DFT results

## In₃P₂Sb(010) (space group No. 44), 12.9 Å film
DFT-r2SCAN results
average nearest-neighbor distance ⟨dNN⟩: 2.592 Å
slab thickness between the outermost nuclei: 11.30 Å
minimum distance between any two atoms: 2.542 Å

## PtAu(112̄0) (space group No. 166), 5.6 Å film
DFT-PBEsol results
average nearest-neighbor distance ⟨dNN⟩: 2.704 Å
slab thickness between the outermost nuclei: 4.193 Å
minimum distance between any two atoms: 2.673 Å

## Ag3O4 (space group P21/c), (010) surface, 4.6 Å film
DFT-PBE results
average nearest-neighbor distance ⟨dNN⟩: 2.004 Å
slab thickness between the outermost nuclei: 3.188 Å
minimum distance between any two atoms: 1.986 Å

## HfTi₂N₃(010) (space group No. 15), 9.2 Å film
DFT-PBEsol results
average nearest-neighbor distance ⟨dNN⟩: 2.070 Å
slab thickness between the outermost nuclei: 7.498 Å
minimum distance between any two atoms: 2.016 Å

## orthorhombic lanthanum scandate(100), 5.8 Å film
DFT-PBEsol results
average nearest-neighbor distance ⟨dNN⟩: 2.069 Å
slab thickness between the outermost nuclei: 4.677 Å
minimum distance between any two atoms: 1.975 Å

## ScHf₅(101̄0) (space group No. 189), 4.8 Å film
DFT-PBEsol results
average nearest-neighbor distance ⟨dNN⟩: 2.941 Å
slab thickness between the outermost nuclei: 2.933 Å
minimum distance between any two atoms: 2.915 Å

## FeCoB₂(100) (space group No. 31), 7.5 Å film
DFT-PBEsol results
average nearest-neighbor distance ⟨dNN⟩: 1.924 Å
slab thickness between the outermost nuclei: 5.904 Å
minimum distance between any two atoms: 1.788 Å

## Si₂CGe(112̄0) (space group No. 156), 5.2 Å film
DFT-PBEsol results
average nearest-neighbor distance ⟨dNN⟩: 2.058 Å
slab thickness between the outermost nuclei: 4.707 Å
minimum distance between any two atoms: 1.789 Å